{"formula": "monoclinic Sc4In3AlN8", "sg": "Cm", "xc": "WC", "remark": "doubtful", "electron effective mass m* [m_0]": 0.44}
{"formula": "monoclinic SiS2", "sg": "P2_1/c", "case": "two-dimensional crystal, 3L", "xc": "PBE+D3", "remark": "doubtful", "electron effective mass m* [m_0]": 0.91}
{"formula": "Al5PAs3Sb", "sg": "R3m", "xc": "LDA", "electron effective mass m* [m_0]": 0.13}
{"formula": "CdI2-type HfSe2", "case": "two-dimensional crystal, 1 monolayer", "xc": "GLLB-SC", "electron effective mass m* [m_0]": 0.35}
{"formula": "HfGeSi4N8", "sg": "Pm", "xc": "PBEsol", "electron effective mass m* [m_0]": 0.72}
{"formula": "La2Y2Sc3AlO12", "sg": "P-4", "xc": "PBEsol", "electron effective mass m* [m_0]": 0.89}
{"formula": "AgP2BiSe6", "sg": "P21", "xc": "PBE", "remark": "doubtful", "electron effective mass m* [m_0]": 1.03}
{"formula": "Mo4S5TeSe2", "sg": "Pm", "xc": "GFN1-xTB (tight binding)", "remark": "doubtful: it relaxed to a cell whose proportions differ from the given one's by over 8%", "electron effective mass m* [m_0]": 0.93}
{"formula": "tetragonal SrPbMgMoO6", "sg": "I-4", "xc": "PBEsol", "electron effective mass m* [m_0]": 1.12}
{"formula": "La3Sc2GaTe9", "sg": "P31m", "xc": "PBE+D3(BJ)", "electron effective mass m* [m_0]": 0.60}
{"formula": "hexagonal InTe", "sg": "P6_3/mmc", "case": "two-dimensional crystal, 1 monolayer", "xc": "r2SCAN+D3(BJ)", "remark": "doubtful", "electron effective mass m* [m_0]": 0.34}
{"formula": "triclinic HfZr2Si3N8", "sg": "P1", "xc": "PBE", "electron effective mass m* [m_0]": 1.06}
{"formula": "rhombohedral ordered InSe0.5S0.5", "sg": "R3m", "case": "two-dimensional crystal, 1 monolayer", "xc": "LDA", "electron effective mass m* [m_0]": 0.19}
{"formula": "triclinic LiZnPTeSe3", "sg": "P1", "xc": "r2SCAN", "electron effective mass m* [m_0]": 0.83}
{"formula": "2H-WSSe", "sg": "P6_3mc", "case": "two-dimensional crystal, 2L", "xc": "rev-vdW-DF2", "electron effective mass m* [m_0]": 0.61}
{"formula": "monoclinic SnGeSSe", "sg": "Pm", "case": "two-dimensional crystal, 2L", "xc": "GLLB-SC", "remark": "doubtful", "electron effective mass m* [m_0]": 0.58}